First-principles data

amorphous InGaZnO₄ (a-InGaZnO₄), O atom (bonded to 1 In, 1 Ga and 2 Zn; 2.92 Å from the defect) at an O vacancy holding one H (charge -1; as H on metal; the missing O was bonded to 1 In, 2 Ga and 1 Zn; nearest metals Ga at 1.5 Å, Zn at 1.7 Å, In at 2.4 Å, Ga at 2.5 Å and Ga at 2.9 Å) by HSE06 on r²SCAN geometries (remark: such values missed their lab check; a learned potential made the glass; it may ionize in a larger cell; metals trap two of the electrons, and in HSE06 such forms are almost never as stable as charge +1; the sign means little, as η is near 1) → NQCC C_Q for ¹⁷O -2.29 MHz
amorphous oxide with a metal composition of In:Ga:Zn = 10:1:1, O atom (bonded to 3 In at 2.07 to 2.13 Å), defect-free, quenched sample 7 by LAK on r²SCAN geometries (remark: such values missed their lab check; a learned potential made the glass) → NQCC C_Q for ¹⁷O 2.90 MHz
amorphous Ga-Zn oxide (Ga:Zn = 5:1), O atom (bonded to 3 Ga; 3.33 Å from the defect) at interstitial H (charge -1; as a hydroxyl; nearest metals Ga at 2.5 Å, Zn at 2.6 Å, Ga at 2.7 Å, Zn at 2.8 Å and Ga at 3.0 Å) by r2SCAN (remark: such values missed their lab check; a learned potential made the glass; metals trap two of the electrons) → NQCC C_Q for ¹⁷O 4.57 MHz, electric-field-gradient (EFG) asymmetry η 0.56
In-Zn-O in the amorphous phase (In:Zn at. ratio 1:5), O atom (bonded to 1 In and 3 Zn; 3.38 Å from the defect) at interstitial H (charge +1; as a hydroxyl; nearest metals Zn at 2.4 Å, Zn at 2.4 Å, Zn at 2.5 Å, In at 2.7 Å and Zn at 2.7 Å) by HSE06 on r²SCAN geometries (remark: such values missed their lab check; a learned potential made the glass) → NQCC C_Q for ¹⁷O -2.89 MHz
In-Zn-O in the amorphous phase (In:Zn at. ratio 1:1), O atom (bonded to 3 In and 1 Zn; 2.71 Å from the defect) at an O vacancy holding two H (charge +2; as one H on metal and a hydroxyl; the missing O was bonded to 2 In and 2 Zn; nearest metals Zn at 1.9 Å, In at 2.1 Å, Zn at 2.6 Å, In at 3.0 Å and In at 3.6 Å) by HSE06 on r²SCAN geometries (remark: such values missed their lab check; a learned potential made the glass) → NQCC C_Q for ¹⁷O -1.28 MHz
amorphous In-Ga oxide (In:Ga = 2:1), O atom (bonded to 4 In; 2.87 Å from the defect) at an O vacancy (charge 0; the missing O was bonded to 4 In; nearest metals In at 1.6 Å, In at 2.2 Å, In at 2.2 Å, In at 2.6 Å and In at 3.6 Å) by LAK on r²SCAN geometries (remark: such values missed their lab check; a learned potential made the glass) → NQCC C_Q for ¹⁷O 2.63 MHz
In-Zn-O in the amorphous phase (In:Zn at. ratio 5:1), O atom (neighbours Zn at 1.89 Å (which has 4 O), In at 2.07 Å (5 O), In at 2.14 Å (5 O), In at 2.34 Å (4 O); 2.79 Å from the defect) at an O vacancy (charge 0; the missing O was bonded to 3 In; nearest metals In at 1.5 Å, In at 1.9 Å, In at 2.7 Å, In at 2.8 Å and Zn at 2.9 Å) by HSE06 on r²SCAN geometries (remark: such values missed their lab check; a learned potential made the glass) → NQCC C_Q for ¹⁷O 3.75 MHz, electric-field-gradient (EFG) asymmetry η 0.31
amorphous In-Zn oxide (In:Zn = 2:1), O atom (bonded to 3 In and 1 Zn; 3.85 Å from the defect) at interstitial H (charge +1; as a hydroxyl; nearest metals In at 2.7 Å, In at 2.8 Å, Zn at 2.8 Å, In at 2.9 Å and In at 3.1 Å) by LAK on r²SCAN geometries (remark: such values missed their lab check; a learned potential made the glass) → NQCC C_Q for ¹⁷O 1.11 MHz
amorphous In-Ga-Zn oxide (In:Ga:Zn = 2:1:2), O atom (bonded to 2 Ga and 2 Zn at 1.91 to 2.25 Å), defect-free, quenched sample 6 by LAK on r²SCAN geometries (remark: such values missed their lab check; a learned potential made the glass; the sign means little, as η is near 1) → NQCC C_Q for ¹⁷O 2.98 MHz
In-Ga-O in the amorphous phase (In:Ga at. ratio 1:1), O atom (bonded to 2 In and 1 Ga; 3.80 Å from the defect) at an O vacancy (charge 0; the missing O was bonded to 2 In and 2 Ga; nearest metals In at 2.0 Å, Ga at 2.0 Å, Ga at 2.4 Å, In at 2.9 Å and In at 3.4 Å) by HSE06 on r²SCAN geometries (remark: such values missed their lab check; a learned potential made the glass) → NQCC C_Q for ¹⁷O 5.93 MHz
amorphous In-Ga-Zn oxide (In:Ga:Zn = 1:4:1), O atom (bonded to 1 Ga and 2 Zn; to 2 Ga and 2 Zn without the defect; 2.79 Å from the defect) at interstitial H (charge -1; as a hydroxyl; nearest metals Ga at 2.3 Å, Ga at 2.5 Å, Ga at 2.5 Å, Ga at 2.9 Å and In at 3.3 Å) by LAK on r²SCAN geometries (remark: such values missed their lab check; a learned potential made the glass; metals trap two of the electrons, and in HSE06 such forms are almost never as stable as charge +1; includes a lasting rearrangement of the glass) → NQCC C_Q for ¹⁷O 4.59 MHz
amorphous oxide with a metal composition of In:Ga:Zn = 2:1:3, O atom (bonded to 4 In; 2.72 Å from the defect) at interstitial H (charge -1; as a hydroxyl; nearest metals Zn at 2.2 Å, In at 2.4 Å, In at 2.6 Å, Zn at 2.7 Å and Zn at 2.8 Å) by HSE06 on r²SCAN geometries (remark: such values missed their lab check; a learned potential made the glass; it may ionize in a larger cell; metals trap two of the electrons, and in HSE06 such forms are almost never as stable as charge +1) → NQCC C_Q for ¹⁷O -1.16 MHz